Relaxed structures from a DFT study of Cr at the Σ11 (113)[1-10] symmetric tilt grain boundary in fcc Rh

They can include metastable forms and reference structures, such as a clean host or a free molecule. Learned potentials proposed many of the starting structures, and made any amorphous part.

A periodic cell (CrRh167, net moment 0.4 μB), relaxed in r2SCAN with the first 21 atoms held:
168
Lattice="9.4061 4.4566 0 0 8.9132 0 0 0 27.7499" pbc="T T T"
Rh 1.344 3.24 0
Rh 4.031 3.24 0
Rh 6.719 3.24 0
Rh 0 7.696 0
Rh 2.687 7.696 0
Rh 5.375 7.696 0
Rh 8.062 7.696 0
Rh 0 1.211 1.266
Rh 1.344 5.667 1.266
Rh 4.031 5.668 1.266
Rh 6.719 5.668 1.266
Rh 2.687 10.124 1.266
Rh 5.375 10.124 1.266
Rh 8.062 10.124 1.266
Rh 0 1.211 26.484
Rh 1.344 5.667 26.484
Rh 4.031 5.668 26.484
Rh 6.719 5.668 26.484
Rh 2.687 10.124 26.484
Rh 5.375 10.124 26.484
Rh 8.062 10.124 26.484
Rh 2.686 3.65 2.326
Rh 5.373 3.651 2.327
Rh 1.342 8.106 2.327
Rh 4.03 8.106 2.326
Rh 6.717 8.107 2.327
Rh 9.404 8.107 2.326
Rh 8.06 12.562 2.326
Rh 1.343 1.629 3.507
Rh 2.687 6.085 3.508
Rh 5.376 6.086 3.51
Rh 8.062 6.085 3.507
Rh 4.03 10.542 3.507
Rh 6.716 10.543 3.51
Rh 9.405 10.542 3.508
Rh 1.342 4.052 4.647
Rh 4.029 4.052 4.647
Rh 6.718 4.052 4.647
Rh 2.686 8.509 4.647
Rh 5.373 8.509 4.647
Rh 8.062 8.509 4.647
Rh 9.405 12.966 4.647
Rh -0.001 2.028 5.792
Rh 2.684 2.028 5.792
Rh 1.341 6.484 5.793
Rh 4.029 6.484 5.792
Rh 6.717 6.484 5.793
Rh 5.372 10.941 5.793
Rh 8.06 10.941 5.793
Rh 2.686 4.46 6.941
Rh 5.374 4.46 6.939
Rh 8.062 4.46 6.938
Rh 1.342 8.919 6.942
Rh 4.028 8.916 6.938
Rh 6.717 8.917 6.939
Rh 9.404 8.916 6.941
Rh 1.343 2.44 8.091
Rh 4.037 2.434 8.075
Rh 2.688 6.892 8.086
Rh 5.375 6.89 8.087
Rh 8.055 6.891 8.075
Rh 6.717 11.347 8.087
Rh 9.405 11.349 8.086
Rh 0.002 0.416 9.234
Rh 1.342 4.868 9.236
Rh 4.026 4.867 9.235
Rh 6.716 4.868 9.233
Rh 2.682 9.329 9.234
Rh 5.374 9.324 9.233
Rh 8.065 9.324 9.235
Rh 0.013 2.839 10.383
Rh 2.671 2.839 10.382
Rh 5.367 2.838 10.37
Rh 1.342 7.278 10.368
Rh 4.029 7.302 10.364
Rh 6.723 7.295 10.37
Rh 8.06 11.758 10.363
Rh 8.066 5.276 11.548
Rh 4.025 9.732 11.548
Rh 1.342 0.835 11.567
Rh 0.01 5.254 11.566
Rh 2.674 5.254 11.566
Rh 5.368 5.272 11.553
Rh 6.723 9.728 11.552
Cr 1.341 3.236 12.62
Rh 4.016 3.246 12.608
Rh 6.728 3.254 12.608
Rh 0 7.71 12.609
Rh 2.682 7.71 12.609
Rh 5.361 7.711 12.608
Rh 8.072 7.702 12.608
Rh 1.34 5.674 13.869
Rh 4.026 5.676 13.871
Rh 6.714 5.686 13.873
Rh 9.395 5.7 13.862
Rh 5.372 10.142 13.872
Rh 8.06 10.132 13.871
Rh 2.691 10.158 13.862
Rh 1.34 3.279 15.096
Rh 4.027 3.26 15.139
Rh 6.72 3.257 15.139
Rh 2.683 7.715 15.141
Rh 5.367 7.714 15.139
Rh 8.06 7.717 15.14
Rh 9.404 12.171 15.141
Rh 1.342 0.828 16.184
Rh 0.001 5.274 16.198
Rh 2.683 5.274 16.197
Rh 5.374 5.277 16.198
Rh 8.065 5.278 16.198
Rh 4.026 9.734 16.198
Rh 6.716 9.733 16.198
Rh 2.686 2.837 17.382
Rh 5.373 2.839 17.377
Rh 1.341 7.296 17.379
Rh 4.028 7.296 17.38
Rh 6.716 7.296 17.377
Rh 9.403 7.293 17.382
Rh 8.061 11.752 17.381
Rh 0 0.414 18.516
Rh 1.342 4.869 18.519
Rh 4.029 4.87 18.518
Rh 6.716 4.871 18.52
Rh 2.684 9.327 18.516
Rh 5.373 9.327 18.52
Rh 8.06 9.327 18.518
Rh 1.343 2.44 19.663
Rh 4.029 2.44 19.662
Rh 2.687 6.896 19.665
Rh 5.374 6.896 19.664
Rh 8.062 6.896 19.662
Rh 6.717 11.353 19.664
Rh 9.405 11.353 19.665
Rh 2.686 4.463 20.811
Rh 5.373 4.463 20.811
Rh 8.061 4.463 20.811
Rh 1.342 8.919 20.81
Rh 4.029 8.919 20.81
Rh 6.716 8.92 20.811
Rh 9.404 8.919 20.811
Rh 2.684 2.03 21.957
Rh 1.341 6.486 21.957
Rh 4.029 6.486 21.958
Rh 6.718 6.487 21.955
Rh 9.404 6.486 21.957
Rh 5.371 10.944 21.955
Rh 8.06 10.942 21.958
Rh 1.342 4.056 23.103
Rh 4.03 4.056 23.102
Rh 6.717 4.056 23.102
Rh 2.686 8.512 23.102
Rh 5.373 8.512 23.102
Rh 8.06 8.512 23.102
Rh 9.405 12.969 23.102
Rh 1.342 1.63 24.242
Rh 2.686 6.087 24.243
Rh 5.373 6.087 24.243
Rh 8.06 6.087 24.242
Rh 4.03 10.543 24.242
Rh 6.717 10.543 24.243
Rh 9.405 10.543 24.243
Rh 2.686 3.649 25.424
Rh 5.373 3.649 25.424
Rh 1.341 8.106 25.424
Rh 4.029 8.106 25.424
Rh 6.716 8.106 25.424
Rh 9.404 8.106 25.424
Rh 8.06 12.563 25.424

A periodic cell (CrRh167, net moment 0.3 μB), relaxed in r2SCAN with the first 21 atoms held:
168
Lattice="9.4061 4.4566 0 0 8.9132 0 0 0 27.7499" pbc="T T T"
Rh 1.344 3.24 0
Rh 4.031 3.24 0
Rh 6.719 3.24 0
Rh 0 7.696 0
Rh 2.687 7.696 0
Rh 5.375 7.696 0
Rh 8.062 7.696 0
Rh 0 1.211 1.266
Rh 1.344 5.667 1.266
Rh 4.031 5.668 1.266
Rh 6.719 5.668 1.266
Rh 2.687 10.124 1.266
Rh 5.375 10.124 1.266
Rh 8.062 10.124 1.266
Rh 0 1.211 26.484
Rh 1.344 5.667 26.484
Rh 4.031 5.668 26.484
Rh 6.719 5.668 26.484
Rh 2.687 10.124 26.484
Rh 5.375 10.124 26.484
Rh 8.062 10.124 26.484
Rh 2.686 3.65 2.326
Rh 5.373 3.65 2.326
Rh 1.342 8.107 2.326
Rh 4.029 8.107 2.326
Rh 6.716 8.106 2.325
Rh 9.405 8.107 2.326
Rh 8.061 12.563 2.325
Rh 1.344 1.63 3.507
Rh 2.687 6.086 3.508
Rh 5.375 6.085 3.508
Rh 8.063 6.086 3.508
Rh 4.03 10.543 3.507
Rh 6.717 10.543 3.508
Rh 9.405 10.542 3.508
Rh 1.342 4.053 4.648
Rh 4.03 4.053 4.648
Rh 6.718 4.053 4.647
Rh 0 8.51 4.646
Rh 5.372 8.51 4.645
Rh 8.06 8.509 4.647
Rh 2.686 8.511 4.65
Rh 2.685 2.033 5.795
Rh 1.341 6.486 5.793
Rh 4.029 6.486 5.793
Rh 6.716 6.483 5.792
Rh 9.399 6.485 5.783
Rh 5.377 10.941 5.783
Rh 8.06 10.94 5.792
Rh 0.001 4.461 6.942
Rh 2.686 4.46 6.942
Rh 5.371 4.461 6.942
Rh 8.061 4.462 6.941
Rh 1.345 8.923 6.941
Rh 4.027 8.923 6.941
Rh 6.717 8.918 6.941
Rh 1.353 2.44 8.102
Rh 4.021 2.44 8.102
Rh 2.687 6.882 8.08
Rh 5.377 6.905 8.079
Rh 8.065 6.895 8.084
Rh 6.715 11.352 8.084
Rh 9.403 11.361 8.079
Rh 0.003 0.418 9.23
Rh 1.354 4.856 9.238
Rh 4.018 4.856 9.238
Rh 6.714 4.87 9.23
Rh 2.686 9.343 9.242
Rh 5.369 9.332 9.23
Rh 8.063 9.327 9.23
Rh 0.018 2.838 10.365
Cr 2.686 2.842 10.374
Rh 5.352 2.838 10.365
Rh 1.346 7.294 10.367
Rh 4.024 7.294 10.367
Rh 6.703 7.293 10.366
Rh 8.073 11.75 10.367
Rh 1.352 0.831 11.541
Rh 0.003 5.267 11.544
Rh 2.686 5.261 11.54
Rh 5.369 5.267 11.544
Rh 8.064 5.272 11.545
Rh 4.02 9.744 11.541
Rh 6.714 9.728 11.545
Rh 1.345 3.255 12.59
Rh 4.025 3.255 12.59
Rh 6.715 3.253 12.602
Rh 2.685 7.728 12.612
Rh 5.373 7.701 12.611
Rh 8.06 7.71 12.602
Rh 9.402 12.158 12.611
Rh 1.342 5.678 13.869
Rh 4.025 5.678 13.869
Rh 6.713 5.685 13.868
Rh 9.402 5.687 13.869
Rh 2.683 10.139 13.863
Rh 5.371 10.143 13.869
Rh 8.06 10.141 13.867
Rh 1.344 3.252 15.139
Rh 4.024 3.252 15.139
Rh 6.715 3.256 15.137
Rh 2.684 7.707 15.14
Rh 5.371 7.713 15.139
Rh 8.059 7.713 15.137
Rh 9.403 12.169 15.139
Rh 1.342 0.817 16.196
Rh 2.686 5.272 16.196
Rh 5.373 5.273 16.196
Rh 8.06 5.273 16.195
Rh 4.03 9.73 16.196
Rh 6.718 9.73 16.195
Rh 9.405 9.729 16.196
Rh 2.685 2.837 17.382
Rh 5.373 2.836 17.378
Rh 1.341 7.293 17.379
Rh 4.029 7.293 17.379
Rh 6.717 7.292 17.378
Rh 9.403 7.293 17.378
Rh 8.06 11.749 17.378
Rh 1.341 4.869 18.519
Rh 4.03 4.869 18.519
Rh 6.717 4.867 18.518
Rh 9.404 4.868 18.518
Rh 2.686 9.324 18.518
Rh 5.373 9.324 18.518
Rh 8.06 9.324 18.518
Rh 1.343 2.437 19.662
Rh 4.03 2.438 19.662
Rh 2.686 6.894 19.664
Rh 5.374 6.894 19.664
Rh 8.062 6.894 19.664
Rh 6.717 11.351 19.664
Rh 9.404 11.351 19.664
Rh 2.686 4.461 20.81
Rh 5.373 4.461 20.81
Rh 8.06 4.461 20.81
Rh 1.342 8.918 20.81
Rh 4.03 8.918 20.81
Rh 6.717 8.918 20.81
Rh 9.404 8.918 20.81
Rh 2.685 2.028 21.957
Rh 1.341 6.485 21.957
Rh 4.029 6.485 21.957
Rh 6.716 6.485 21.957
Rh 9.404 6.485 21.957
Rh 5.372 10.941 21.957
Rh 8.06 10.941 21.957
Rh 1.342 4.055 23.102
Rh 4.03 4.054 23.102
Rh 6.717 4.054 23.102
Rh 2.686 8.511 23.102
Rh 5.373 8.511 23.102
Rh 8.061 8.511 23.102
Rh 9.404 12.968 23.102
Rh 1.342 1.629 24.242
Rh 2.686 6.086 24.243
Rh 5.374 6.086 24.243
Rh 8.061 6.086 24.242
Rh 4.03 10.543 24.242
Rh 6.718 10.543 24.242
Rh 9.405 10.542 24.243
Rh 2.685 3.649 25.424
Rh 5.373 3.649 25.424
Rh 1.342 8.106 25.424
Rh 4.029 8.106 25.424
Rh 6.716 8.106 25.424
Rh 9.404 8.105 25.424
Rh 8.06 12.562 25.424

A periodic cell (CrRh167, net moment 0.1 μB), relaxed in r2SCAN with the first 21 atoms held:
168
Lattice="9.4061 4.4566 0 0 8.9132 0 0 0 27.7499" pbc="T T T"
Rh 1.344 3.24 0
Rh 4.031 3.24 0
Rh 6.719 3.24 0
Rh 0 7.696 0
Rh 2.687 7.696 0
Rh 5.375 7.696 0
Rh 8.062 7.696 0
Rh 0 1.211 1.266
Rh 1.344 5.667 1.266
Rh 4.031 5.668 1.266
Rh 6.719 5.668 1.266
Rh 2.687 10.124 1.266
Rh 5.375 10.124 1.266
Rh 8.062 10.124 1.266
Rh 0 1.211 26.484
Rh 1.344 5.667 26.484
Rh 4.031 5.668 26.484
Rh 6.719 5.668 26.484
Rh 2.687 10.124 26.484
Rh 5.375 10.124 26.484
Rh 8.062 10.124 26.484
Rh 2.686 3.65 2.326
Rh 5.374 3.651 2.328
Rh 1.342 8.107 2.326
Rh 4.029 8.106 2.325
Rh 6.716 8.107 2.328
Rh 9.404 8.106 2.326
Rh 8.061 12.563 2.325
Rh 1.343 1.629 3.508
Rh 0 6.085 3.507
Rh 2.686 6.085 3.507
Rh 5.373 6.085 3.507
Rh 8.062 6.086 3.507
Rh 4.03 10.542 3.507
Rh 6.718 10.542 3.507
Rh 1.342 4.052 4.647
Rh 4.03 4.052 4.647
Rh 6.718 4.053 4.647
Rh 0 8.51 4.646
Rh 2.685 8.509 4.646
Rh 5.372 8.51 4.647
Rh 8.061 8.509 4.647
Rh 2.686 2.028 5.793
Rh 1.341 6.486 5.795
Rh 4.028 6.485 5.791
Rh 6.716 6.485 5.792
Rh 9.403 6.484 5.793
Rh 5.373 10.942 5.792
Rh 8.061 10.941 5.791
Rh 2.687 4.461 6.939
Rh 5.373 4.46 6.939
Rh 8.055 4.46 6.929
Rh 1.342 8.92 6.943
Rh 4.035 8.916 6.929
Rh 6.717 8.916 6.94
Rh 9.403 8.917 6.94
Rh 1.343 2.437 8.088
Rh 4.03 2.435 8.087
Rh 0.001 6.898 8.085
Rh 2.686 6.898 8.085
Rh 5.375 6.893 8.089
Rh 8.062 6.892 8.087
Rh 6.718 11.349 8.089
Rh 0.008 0.416 9.243
Rh 1.342 4.861 9.228
Rh 4.03 4.878 9.227
Rh 6.721 4.87 9.233
Rh 2.676 9.329 9.243
Rh 5.369 9.327 9.232
Rh 8.06 9.335 9.227
Rh 0.005 2.822 10.373
Rh 2.678 2.821 10.373
Rh 5.372 2.838 10.371
Rh 1.342 7.306 10.373
Rh 4.022 7.298 10.37
Rh 6.718 7.295 10.371
Rh 8.068 11.755 10.37
Rh 8.08 5.274 11.547
Rh 4.01 9.731 11.548
Cr 1.342 0.814 11.555
Rh 0.006 5.273 11.554
Rh 2.679 5.273 11.553
Rh 5.359 5.274 11.551
Rh 6.732 9.73 11.551
Rh 1.341 3.225 12.598
Rh 4.023 3.251 12.607
Rh 6.721 3.256 12.607
Rh 0.011 7.735 12.6
Rh 2.671 7.734 12.599
Rh 5.368 7.713 12.607
Rh 8.065 7.707 12.607
Rh 0.006 1.228 13.861
Rh 1.34 5.697 13.877
Rh 4.031 5.67 13.88
Rh 6.719 5.682 13.872
Rh 2.674 10.141 13.86
Rh 5.367 10.138 13.872
Rh 8.054 10.126 13.88
Rh 1.341 3.254 15.136
Rh 4.029 3.254 15.138
Rh 6.716 3.255 15.137
Rh 2.686 7.713 15.133
Rh 5.37 7.712 15.137
Rh 8.058 7.71 15.138
Rh 9.401 12.169 15.133
Rh 1.342 0.818 16.193
Rh -0.001 5.274 16.194
Rh 2.685 5.274 16.194
Rh 5.374 5.273 16.2
Rh 8.059 5.272 16.203
Rh 4.032 9.728 16.203
Rh 6.717 9.73 16.2
Rh 2.685 2.835 17.379
Rh 5.374 2.836 17.379
Rh 1.342 7.292 17.378
Rh 4.028 7.292 17.378
Rh 6.715 7.292 17.379
Rh 9.404 7.292 17.379
Rh 8.062 11.748 17.378
Rh 1.342 4.867 18.519
Rh 4.029 4.867 18.519
Rh 6.718 4.867 18.518
Rh 9.405 4.867 18.519
Rh 2.685 9.323 18.519
Rh 5.372 9.324 18.518
Rh 8.061 9.323 18.519
Rh 1.343 2.437 19.664
Rh 4.03 2.437 19.664
Rh -0.001 6.894 19.664
Rh 2.686 6.894 19.664
Rh 5.374 6.894 19.665
Rh 8.062 6.893 19.664
Rh 6.718 11.35 19.665
Rh 2.686 4.461 20.811
Rh 5.374 4.461 20.809
Rh 8.061 4.461 20.811
Rh 1.342 8.917 20.812
Rh 4.029 8.917 20.811
Rh 6.716 8.918 20.809
Rh 9.404 8.917 20.811
Rh 2.685 2.028 21.957
Rh 1.341 6.484 21.957
Rh 4.029 6.484 21.957
Rh 6.716 6.485 21.957
Rh 9.404 6.484 21.957
Rh 5.372 10.941 21.957
Rh 8.06 10.941 21.957
Rh 1.342 4.054 23.103
Rh 4.029 4.054 23.103
Rh 6.717 4.054 23.102
Rh 2.686 8.511 23.103
Rh 5.373 8.511 23.102
Rh 8.061 8.511 23.103
Rh 9.404 12.967 23.103
Rh 1.342 1.629 24.243
Rh 2.686 6.086 24.243
Rh 5.373 6.086 24.242
Rh 8.061 6.086 24.242
Rh 4.03 10.542 24.243
Rh 6.718 10.543 24.242
Rh 9.405 10.542 24.243
Rh 2.685 3.649 25.424
Rh 5.373 3.649 25.424
Rh 1.341 8.106 25.424
Rh 4.029 8.106 25.424
Rh 6.716 8.105 25.424
Rh 9.404 8.105 25.424
Rh 8.06 12.562 25.424

A periodic cell (CrRh167, net moment 0.4 μB), relaxed in r2SCAN with the first 21 atoms held:
168
Lattice="9.4061 4.4566 0 0 8.9132 0 0 0 27.7499" pbc="T T T"
Rh 1.344 3.24 0
Rh 4.031 3.24 0
Rh 6.719 3.24 0
Rh 0 7.696 0
Rh 2.687 7.696 0
Rh 5.375 7.696 0
Rh 8.062 7.696 0
Rh 0 1.211 1.266
Rh 1.344 5.667 1.266
Rh 4.031 5.668 1.266
Rh 6.719 5.668 1.266
Rh 2.687 10.124 1.266
Rh 5.375 10.124 1.266
Rh 8.062 10.124 1.266
Rh 0 1.211 26.484
Rh 1.344 5.667 26.484
Rh 4.031 5.668 26.484
Rh 6.719 5.668 26.484
Rh 2.687 10.124 26.484
Rh 5.375 10.124 26.484
Rh 8.062 10.124 26.484
Rh 2.686 3.65 2.326
Rh 5.373 3.65 2.325
Rh 1.341 8.106 2.326
Rh 4.03 8.106 2.326
Rh 6.717 8.107 2.327
Rh 9.405 8.107 2.325
Rh 8.06 12.563 2.326
Rh 1.343 1.629 3.507
Rh 2.687 6.085 3.508
Rh 5.375 6.085 3.507
Rh 8.062 6.086 3.508
Rh 4.03 10.543 3.507
Rh 6.718 10.543 3.508
Rh 9.405 10.542 3.507
Rh 1.342 4.053 4.646
Rh 4.03 4.053 4.646
Rh 6.719 4.053 4.647
Rh -0.001 8.509 4.646
Rh 2.686 8.509 4.646
Rh 5.373 8.509 4.646
Rh 8.06 8.51 4.647
Rh 2.685 2.028 5.791
Rh 1.342 6.485 5.791
Rh 4.028 6.485 5.791
Rh 6.716 6.485 5.791
Rh 9.404 6.485 5.791
Rh 5.372 10.942 5.791
Rh 8.06 10.941 5.792
Rh 2.686 4.46 6.938
Rh 5.374 4.46 6.937
Rh 8.062 4.461 6.938
Rh 1.343 8.917 6.937
Rh 4.029 8.918 6.937
Rh 6.716 8.917 6.938
Rh 9.404 8.917 6.938
Rh 1.342 2.436 8.084
Rh 4.032 2.436 8.084
Rh 0 6.893 8.082
Rh 2.687 6.895 8.086
Rh 5.374 6.893 8.082
Rh 8.061 6.893 8.085
Rh 6.719 11.35 8.085
Rh 1.341 4.868 9.229
Rh 4.03 4.869 9.229
Rh 6.717 4.867 9.23
Rh 9.4 4.868 9.221
Rh 2.686 9.328 9.232
Rh 5.378 9.325 9.221
Rh 8.06 9.323 9.23
Rh 0.001 2.836 10.372
Rh 2.686 2.83 10.369
Rh 5.37 2.836 10.372
Rh 1.344 7.296 10.37
Rh 4.027 7.296 10.37
Rh 6.716 7.292 10.372
Rh 8.061 11.749 10.372
Rh 2.686 5.258 11.54
Rh 5.378 5.282 11.544
Rh 9.4 9.739 11.543
Rh 1.349 0.819 11.566
Rh 8.066 5.274 11.552
Rh 4.024 9.732 11.566
Rh 6.713 9.731 11.552
Rh 1.355 3.251 12.613
Rh 4.015 3.252 12.612
Rh 6.712 3.255 12.61
Rh 0.003 7.715 12.611
Rh 2.685 7.716 12.616
Rh 5.367 7.715 12.611
Rh 8.064 7.712 12.61
Rh 0.005 1.234 13.873
Rh 1.34 5.677 13.873
Rh 4.027 5.677 13.873
Rh 6.702 5.681 13.874
Cr 2.684 10.096 13.874
Rh 5.363 10.147 13.874
Rh 8.071 10.137 13.874
Rh 1.354 3.251 15.137
Rh 4.014 3.251 15.137
Rh 6.711 3.255 15.14
Rh 0.002 7.715 15.139
Rh 2.684 7.715 15.134
Rh 5.367 7.715 15.139
Rh 8.063 7.711 15.14
Rh 1.349 0.82 16.182
Rh 2.686 5.259 16.208
Rh 5.378 5.283 16.205
Rh 8.066 5.275 16.196
Rh 4.024 9.733 16.182
Rh 6.713 9.731 16.196
Rh 9.4 9.739 16.205
Rh 0.001 2.836 17.377
Rh 2.685 2.83 17.38
Rh 5.37 2.836 17.377
Rh 1.344 7.296 17.379
Rh 4.027 7.296 17.379
Rh 6.716 7.292 17.377
Rh 8.061 11.749 17.377
Rh 1.341 4.867 18.52
Rh 4.03 4.867 18.521
Rh 6.717 4.866 18.519
Rh 9.399 4.867 18.528
Rh 2.686 9.326 18.517
Rh 5.378 9.324 18.528
Rh 8.06 9.322 18.519
Rh 1.342 2.436 19.665
Rh 4.031 2.436 19.665
Rh -0.001 6.893 19.667
Rh 2.687 6.895 19.663
Rh 5.373 6.894 19.667
Rh 8.06 6.893 19.664
Rh 6.718 11.35 19.664
Rh 2.686 4.46 20.812
Rh 5.373 4.46 20.812
Rh 8.061 4.46 20.811
Rh 1.343 8.917 20.812
Rh 4.029 8.917 20.812
Rh 6.716 8.917 20.811
Rh 9.404 8.917 20.812
Rh 2.685 2.027 21.958
Rh 1.342 6.484 21.958
Rh 4.028 6.484 21.958
Rh 6.716 6.484 21.958
Rh 9.404 6.485 21.958
Rh 5.372 10.941 21.958
Rh 8.06 10.941 21.958
Rh 1.342 4.054 23.103
Rh 4.03 4.054 23.103
Rh 6.718 4.054 23.102
Rh 2.686 8.51 23.104
Rh 5.373 8.511 23.103
Rh 8.059 8.511 23.102
Rh 9.405 12.967 23.103
Rh 1.342 1.629 24.243
Rh 2.686 6.085 24.243
Rh 5.374 6.085 24.243
Rh 8.061 6.086 24.243
Rh 4.03 10.542 24.244
Rh 6.717 10.543 24.243
Rh 9.404 10.542 24.243
Rh 2.686 3.649 25.425
Rh 5.373 3.649 25.425
Rh 1.341 8.105 25.425
Rh 4.029 8.105 25.425
Rh 6.717 8.106 25.424
Rh 9.404 8.105 25.425
Rh 8.06 12.562 25.424

A slab (CrRh167, net moment 0.6 μB), relaxed in r2SCAN with the first 21 atoms held:
168
Lattice="9.4061 4.4566 0 0 8.9132 0 0 0 39.15" pbc="T T F"
Rh 1.341 5.662 18.885
Rh 4.028 5.662 18.885
Rh 6.716 5.662 18.885
Rh 9.403 5.662 18.885
Rh 2.685 10.119 18.885
Rh 5.372 10.119 18.885
Rh 8.059 10.119 18.885
Rh 1.341 3.236 20.149
Rh 4.028 3.236 20.149
Rh 6.716 3.236 20.149
Rh 2.685 7.693 20.149
Rh 5.372 7.693 20.149
Rh 8.059 7.693 20.149
Rh 9.403 12.149 20.149
Rh 1.341 5.663 21.413
Rh 4.028 5.664 21.413
Rh 6.716 5.664 21.413
Rh 9.403 5.664 21.413
Rh 2.685 10.12 21.413
Rh 5.372 10.12 21.413
Rh 8.059 10.12 21.413
Rh 1.339 5.701 6.478
Rh 4.027 5.701 6.478
Rh 6.714 5.701 6.478
Rh 9.402 5.701 6.478
Rh 2.683 10.158 6.478
Rh 5.371 10.158 6.478
Rh 8.058 10.158 6.478
Rh 1.341 3.256 7.441
Rh 4.029 3.256 7.441
Rh 6.716 3.256 7.441
Rh 2.685 7.713 7.441
Rh 5.372 7.713 7.441
Rh 8.06 7.713 7.441
Rh 9.403 12.169 7.441
Rh 1.34 0.791 8.647
Rh 2.684 5.248 8.647
Rh 5.372 5.248 8.647
Rh 8.059 5.248 8.647
Rh 4.028 9.704 8.647
Rh 6.715 9.704 8.647
Rh 9.403 9.704 8.647
Rh 2.684 2.836 9.777
Rh 5.371 2.836 9.777
Rh 1.34 7.292 9.777
Rh 4.027 7.292 9.777
Rh 6.715 7.293 9.777
Rh 9.402 7.293 9.777
Rh 8.059 11.749 9.777
Rh 1.341 4.865 10.913
Rh 4.028 4.865 10.913
Rh 6.716 4.865 10.913
Rh 9.403 4.865 10.913
Rh 2.685 9.321 10.913
Rh 5.372 9.321 10.913
Rh 8.059 9.321 10.913
Rh 1.34 2.433 12.052
Rh 4.027 2.433 12.052
Rh 2.683 6.89 12.053
Rh 5.371 6.89 12.053
Rh 8.058 6.89 12.053
Rh 6.715 11.347 12.053
Rh 9.402 11.346 12.053
Rh 2.683 4.458 13.217
Rh 5.371 4.458 13.217
Rh 8.058 4.458 13.217
Rh 1.339 8.915 13.217
Rh 4.027 8.915 13.217
Rh 6.714 8.915 13.217
Rh 9.402 8.915 13.217
Rh 2.683 2.026 14.351
Rh 1.339 6.483 14.351
Rh 4.027 6.483 14.351
Rh 6.714 6.483 14.351
Rh 9.402 6.483 14.352
Rh 5.37 10.939 14.351
Rh 8.058 10.939 14.351
Rh 1.34 4.048 15.504
Rh 4.027 4.048 15.504
Rh 6.715 4.048 15.504
Rh 2.684 8.505 15.504
Rh 5.371 8.505 15.504
Rh 8.059 8.505 15.504
Rh 9.402 12.961 15.504
Rh 1.34 1.623 16.642
Rh 2.684 6.08 16.642
Rh 5.371 6.08 16.642
Rh 8.059 6.08 16.642
Rh 4.028 10.537 16.642
Rh 6.715 10.537 16.642
Rh 9.402 10.537 16.642
Rh 2.684 3.644 17.821
Rh 5.371 3.644 17.821
Rh 1.34 8.1 17.821
Rh 4.027 8.1 17.821
Rh 6.715 8.1 17.822
Rh 9.402 8.101 17.821
Rh 8.059 12.557 17.821
Rh 2.683 3.645 22.473
Rh 5.371 3.645 22.473
Rh 1.34 8.102 22.473
Rh 4.027 8.102 22.473
Rh 6.714 8.101 22.473
Rh 9.402 8.102 22.472
Rh 8.059 12.558 22.473
Rh 1.341 1.626 23.654
Rh 2.684 6.082 23.655
Rh 5.372 6.082 23.654
Rh 8.061 6.082 23.657
Rh 4.027 10.539 23.654
Rh 6.713 10.539 23.657
Rh 9.402 10.538 23.654
Rh 1.34 4.051 24.797
Rh 4.028 4.051 24.797
Rh 6.716 4.052 24.797
Rh 2.684 8.511 24.8
Rh 5.369 8.508 24.797
Rh 8.058 8.509 24.798
Rh 9.404 12.964 24.796
Rh 2.683 2.031 25.941
Rh 1.339 6.483 25.934
Rh 4.027 6.484 25.934
Rh 6.713 6.482 25.935
Rh 9.397 6.483 25.927
Rh 5.375 10.94 25.927
Rh 8.059 10.939 25.935
Rh -0.001 4.458 27.099
Rh 2.683 4.458 27.098
Rh 5.368 4.458 27.099
Rh 8.059 4.462 27.097
Rh 1.344 8.921 27.101
Rh 4.023 8.921 27.101
Rh 6.715 8.918 27.097
Rh 2.684 6.88 28.234
Rh 5.374 6.901 28.233
Rh 8.061 6.894 28.24
Rh 6.713 11.35 28.239
Rh 9.4 11.358 28.233
Rh 1.35 2.439 28.255
Rh 4.018 2.439 28.255
Rh 0.004 0.411 29.371
Rh 1.352 4.85 29.379
Rh 4.016 4.85 29.379
Rh 6.714 4.865 29.368
Rh 2.684 9.346 29.392
Rh 5.364 9.325 29.371
Rh 8.06 9.322 29.368
Rh 0.012 2.818 30.498
Cr 2.684 2.839 30.525
Rh 5.355 2.819 30.499
Rh 1.343 7.275 30.497
Rh 4.024 7.275 30.498
Rh 6.702 7.274 30.5
Rh 8.072 11.731 30.5
Rh 1.347 0.832 31.708
Rh 0.001 5.274 31.702
Rh 2.684 5.283 31.693
Rh 5.369 5.274 31.702
Rh 8.062 5.277 31.703
Rh 4.023 9.745 31.708
Rh 6.714 9.733 31.702
Rh 1.365 3.259 32.637
Rh 4 3.259 32.637
Rh 6.718 3.263 32.66
Rh 0 7.719 32.671
Rh 2.683 7.743 32.673
Rh 5.367 7.719 32.671
Rh 8.054 7.719 32.66
